Computed values

CuO6V2 (space group P-1) was studied in r²SCAN+U, where its reaction energy for sulfidation by H2S equals -2.24 eV per H₂S.